Simulation summary

With RPBE ΔSCF on r2SCAN+rVV10 geometries, we obtain for a surface W atom (bonded to O and 10 W, and to S of the adsorbate; 1.1 Å below the adsorbate-free surface's top heavy atom) beside reacted EtSH (split into C2H5S (on W) and H (on W)) on p(2×1)-O/W(110) (0.5 ML, threefold hollow) (coverage 0.88 per nm²) (remark: its lab check passed, but had no case like this; other products may be lower) a W 4f7/2 core-level binding energy (CLBE, Fermi-level reference, aligned to one measured peak) of 31.55 eV and a tungsten 4f7/2 core-electron binding energy shift (ΔCEBE) from the same level in the substrate of 0.16 eV.